Within PBEsol, Co2Ni3Si10 (Immm) (+3% uniaxial strain along [100]) is found to have an elastic strain energy of 7.424 meV/atom and a uniaxial stress σ (positive in tension) of 6.441 GPa.
Within HSE06, rhombohedral SrZrO3 (R3m) (with the lattice vectors of SrTiO3) is found to have a calculated direct gap Eg,dir of 5.574 eV.
triclinic LiAuS2 (P-1) (P-1 chemical order, 46% hetero-pairs) was studied in PBE, where its enthalpy of formation equals -0.4 eV/atom.
tetragonal YSc2Ga2N5 (I4mm) was studied in vdW-DF-C09, where its V/N equals 12 Å³ per atom.
rhombohedral K4CrPtF12 (R-3m) ((0001) plane strained biaxially by +1%) was studied in r2SCAN, where its calculated band-gap energy equals 0.0 eV.
tetragonal CoNi4Si10 (I4/m) (at 5 GPa) was studied in LDA, where its DOS within ~0.4 eV of EF equals 0.215 states/eV per atom.
Within PET-MAD-S 1.6 (machine-learned potential), an ultrathin sheet of TaPtS4 (+1.5% equibiaxial in-plane strain) (remark: without LO-TO splitting) is found to have a highest-frequency Γ mode without LO–TO splitting of 330 cm⁻¹.
trigonal Cu2CdSnO4 (P-3m1) ((0001) plane strained biaxially by +1.5%) was studied in PBEsol, where its strain perpendicular to the (0001) plane equals -1.116 %.
Within PBE, RbI3 (I4/mmm) (remark: doubtful: it relaxed to a cell whose proportions differ from the given one's by over 8%) is found to have a V/N of 50 Å³ per atom.
Within PBE, β-PtAl is found to have a D_calc of 12.46 g/cc, an average nearest-neighbor distance of 2.679 Å, a lattice parameter a of 3.093 Å and an average Pt-site bond length (8 nearest neighbors) of 2.679 Å. As measured, PtAl (P213) has a density of 12.8 g/cm³ (X-ray).
Within PBEsol, phi-AgIn2 ((100) plane strained biaxially by +1.2%) is found to have a DOS within ~0.2 eV of EF of 0.392 states/eV per atom and a half-trace of the in-plane stress tensor (compression negative) of 1.196 GPa.
Within r2SCAN, trigonal Al2PAs (P3m1) (uniaxial strain ∥ [11-20]: +1.5%, transverse dimensions constant) is found to have a wavenumber of the lowest-lying optical phonon at the Brillouin zone centre (negative if imaginary) of 52.84 cm⁻¹, a one-third of the trace of the high-frequency dielectric tensor of 7.823 and a mean long-wavelength refractive index of 2.797.